DFT results

RhPd in P3m1, (11-20) surface, 6.8 Å film; GGA-PBEsol; surface energy: 2.32 J/m2